## the reaction Sc(cyclo[C(CH2)CHCHCHCH])* → Sc* + cyclo[C(CH2)CHCHCHCH]* on Sc/Si-terminated ScSi(010) (axes c < a < b)
rev-vdW-DF2 results
remark: this method puts whole depositions too far uphill
reaction energy (each species adsorbed separately): 1.08 eV

## AlN (aluminium nitride), vacancy–Ga defect pair (V_Al–Ga_Al), net spin 3 μB at charge 0 and 2 μB at charge -1
DD-r2SCAN results
remark: such values missed their lab check
vertical emission energy if radiative (electron capture at charge 0): 3.43 eV
vertical photoionization energy (electron release from charge -1): 4.86 eV
vertical emission energy if radiative (hole capture at charge -1): 1.78 eV
vertical photoionization energy (hole release from charge 0): 3.22 eV

## low-density amorphous InGaZnO4 (5.53 g/cm³), O atom (neighbours Zn at 2.01 Å (which has 4 O), Zn at 2.10 Å (4 O), In at 2.13 Å (4 O), In at 2.28 Å (6 O); 2.85 Å from the defect) at an O vacancy (charge 0; the missing O was bonded to 1 In, 1 Ga and 2 Zn; nearest metals Ga at 1.6 Å, Zn at 1.8 Å, In at 2.2 Å, Zn at 2.6 Å and Ga at 3.5 Å), 1 eV broadening, energy scale calibrated to ZnO's measured peak
r2SCAN with a full core hole results
remark: such values missed their lab check; a learned potential made the glass
onset of the O K-edge absorption (where the cross-section reaches 0.25 Mb): 531.48 eV
centroid of the O K-edge absorption (over 528 to 548 eV): 538.03 eV
peak energy of the O K-edge absorption (1st of 4 peaks): 532.6 eV
peak energy of the O K-edge absorption (2nd of 4 peaks): 534.5 eV
peak energy of the O K-edge absorption (3rd of 4 peaks): 538.2 eV
peak energy of the O K-edge absorption (4th of 4 peaks): 542.0 eV

## zinc-blende SiGe in F-43m, interstitial vanadium (V, which isn't a vacancy), an ordered alloy, charge 0, spin 1/2, about C3v symmetry, nucleus: Ge with 4 Si at 2.40 to 2.48 Å and 1 V at 2.78 Å, 2.78 Å from the atom with the most spin, mean of 3 alike
PBEsol on HSE06 geometries results
remark: the ground state is unsure
net spin on the atom (in its Voronoi cell): 0.042 electrons

## an O vacancy with 2 N in place of 2 O beside it near the interface of amorphous Al2O3 on amorphous SiO2, 0.6 Å into the amorphous Al2O3 from interface 1
DFT (r2SCAN) results
remark: one site in one model; shallow levels aren't counted; involves a charge at which two N have bonded as N2 or its anion; the defect moves or rebonds away from this site; includes a wider rearrangement of the stack
stable charge with the Fermi level at the VBM of amorphous Al2O3: 3 e
stable charge with the Fermi level at the CBM of amorphous Al2O3: -2 e

## reaction Hf(CH3)2(NH3)Cp2* → Hf(CH3)2Cp2* + NH3* on Hf/N-terminated HfN(100)
RPBE//rev-vdW-DF2 results
remark: this method puts whole depositions too far uphill; an adsorbate's ring lies on the surface, and has nearly left its metal; an adsorbed state has a lower form, perhaps behind a barrier
reaction energy (each species adsorbed separately): -0.90 eV

## a-In–Ga–Zn–O with cation ratio In:Ga:Zn = 4:1:1, O atom (bonded to 3 In; to 3 In and 1 Zn without the defect; 2.78 Å from the defect) at an O vacancy with one H 2.9 Å away (charge -1; as H on metal; the missing O was bonded to 3 In and 1 Zn; the metals nearest to the vacant site are In at 1.9 Å, In at 2.1 Å, Zn at 2.2 Å, In at 2.2 Å and In at 3.6 Å)
DFT (r2SCAN) results
remark: not checked against measurements; a learned potential made the glass; it may ionize in a larger cell; metals trap two of the electrons, and in HSE06 such forms are almost never as stable as charge +1; without the cell's charged background, about 0.2 eV higher per unit of positive charge; with the core hole its sign may differ
initial-state O 1s binding-energy shift (relative to its element's mean in the defect-free film): -0.28 eV
initial-state O 1s binding-energy shift (relative to the same atom without the defect): -0.10 eV

## Nd-doped antipolar orthorhombic Pbca HfO2 with 6.25% Nd on the cation sites and 1.56% charge-compensating O vacancies on the O sites, clamped to the polar phase's (111) plane at -2% biaxial strain, in its own lowest orientation, one quasi-random Hf30Nd2O63 cell
DFT (r2SCAN) results
remark: not checked against measurements
energy relative to the polar Pca21 film: -5.9 meV per formula unit